Calculated properties

Q: What does DFT-r2SCAN give for Al4CoSc2Ge2 (I4/mmm, no. 139) (-3.6% biaxial strain in the (100) plane, other dimensions held)?
A: The DOS near EF (about ±0.2 eV) is 0.240 states/eV per atom and the average in-plane stress (tensile positive) is -11.66 GPa.

Task: estimate the WC result for Zr3Ge (Pm-3n) (on the lattice of Nb3Ge).
Answer: DOS near EF (about ±0.2 eV) 1.182 states/eV per atom

Q: What does PBEsol+SOC give for URuGa5 (P4/mmm) (remark: not the ground state)?
A: The DOS near EF (about ±0.2 eV) is 0.882 states/eV per atom, the largest single-site spin moment (m_max) is 0.925 Bohr magnetons and the maximum absolute local orbital moment is 1.009 Bohr magnetons.

Q: What does HISS give for HfTe (P4/nmm) (+2.4% biaxial strain in the (001) plane)?
A: The DOS near EF (about ±0.2 eV) is 0.517 states/eV per atom and the Fermi velocity averaged over the Fermi surface is 3.074 10⁵ m/s.

Task: estimate the rVV10 result for MnFe2Co4Ni2 (P3m1) (on the lattice of MnFe2Co4Pd2).
Answer: DOS near EF (about ±0.2 eV) 1.397 states/eV per atom, spin polarization near EF -43.86 % and largest single-site spin moment (m_max) 2.586 Bohr magnetons

Q: What does MS1 give for RuAlMo4N2 (P-6m2, no. 187)?
A: The DOS near EF (about ±0.2 eV) is 0.614 states/eV per atom.

Task: estimate the DFT-PBEsol result for PbMg4P2As2 (P4/mmm, no. 123) (remark: doubtful: the average over energy may be far from the value at the Fermi level itself, and can even change the other way).
Answer: DOS near EF (about ±0.2 eV) 0.603 states/eV per atom

Task: estimate the DFT-r2SCAN result for tetragonal molybdenum monoboride (-1.5% uniaxial strain along [001]).
Answer: DOS near EF (about ±0.2 eV) 0.311 states/eV per atom, strain energy 3.761 meV per atom and uniaxial stress (tension positive) -7.518 GPa

Q: What does WC give for MnRhCoSi (F-43m)?
A: The DOS near EF (about ±0.2 eV) is 0.275 states/eV per atom, the Fermi velocity averaged over the Fermi surface is 5.798 10⁵ m/s, the spin polarization near EF is 87.70 % and the largest single-site spin moment (m_max) is 3.220 Bohr magnetons.

Task: estimate the DFT-PBEsol result for face-centered cubic tantalum.
Answer: DOS near EF (about ±0.2 eV) 1.210 states/eV per atom and Fermi velocity averaged over the Fermi surface 5.705 10⁵ m/s

Task: estimate the DFT (LDA) result for vanadium digermanide (I4/mmm, no. 139).
Answer: DOS near EF (about ±0.2 eV) 0.420 states/eV per atom, Fermi velocity averaged over the Fermi surface 4.928 10⁵ m/s, modulus of rigidity (Hill average) 117.5 GPa, Young's modulus (Voigt–Reuss–Hill average) 279.1 GPa, c11 238.9 GPa and c12 127.0 GPa

Task: estimate the DFT-r2SCAN result for IrLa2CaO6 (R-3, no. 148).
Answer: DOS near EF (about ±0.2 eV) 0.474 states/eV per atom, spin polarization near EF -99.70 % and largest single-site spin moment (m_max) 0.541 Bohr magnetons

Q: What does DFT-PBEsol give for TiAlMo5 (Fmm2) (at 6 GPa)?
A: The DOS near EF (about ±0.2 eV) is 0.712 states/eV per atom.

Task: estimate the SCAN result for Ta2HfC (Cmmm, no. 65).
Answer: DOS near EF (about ±0.2 eV) 0.516 states/eV per atom and Fermi velocity averaged over the Fermi surface 4.156 10⁵ m/s

Q: What does DFT-r2SCAN give for In2ZnPdIr2Zr3 (Amm2, no. 38)?
A: The DOS near EF (about ±0.2 eV) is 0.530 states/eV per atom.

Task: estimate the mBEEF result for ReZr2Te6 (C2/m, no. 12).
Answer: DOS near EF (about ±0.2 eV) 0.526 states/eV per atom

Q: What does HISS give for MoWNbTa (F-43m, no. 216) (+0.75% uniaxial strain along [001])?
A: The DOS near EF (about ±0.2 eV) is 0.644 states/eV per atom, the Fermi velocity averaged over the Fermi surface is 7.340 10⁵ m/s, the strain energy is 0.150 meV per atom and the uniaxial stress (tension positive) is 1.010 GPa.

Q: What does DFT (LDA) give for FeLaSi (P4/nmm, no. 129) (-3% biaxial strain in the (100) plane)?
A: The DOS near EF (about ±0.2 eV) is 0.877 states/eV per atom.

Task: estimate the DFT-r2SCAN result for Co3Ni2Cu2 (R3m).
Answer: DOS near EF (about ±0.2 eV) 0.768 states/eV per atom, spin polarization near EF -65.36 % and largest single-site spin moment (m_max) 1.910 Bohr magnetons

Q: What does revTPSS give for Sc3S (Cmcm, no. 63) (+3% uniaxial strain along [010])?
A: The DOS near EF (about ±0.2 eV) is 0.936 states/eV per atom.

Q: What does DFT (LDA) give for Nb4CrMoB4 (P4/m)?
A: The DOS near EF (about ±0.2 eV) is 0.331 states/eV per atom.

Task: estimate the DFT-HSE06 result for Nb3ScYC4 (Cm, no. 8).
Answer: DOS near EF (about ±0.2 eV) 0.254 states/eV per atom

Q: What does DFT-HSE06 give for NiPdGe2 (P21/m, no. 11)?
A: The DOS near EF (about ±0.2 eV) is 0.263 states/eV per atom.

Task: estimate the DFT-PBEsol result for WP2 (Cmc21) (+3.6% shear strain between [100] and [001]).
Answer: DOS near EF (about ±0.2 eV) 0.181 states/eV per atom, strain energy 9.593 meV per atom and σ_shear 5.839 GPa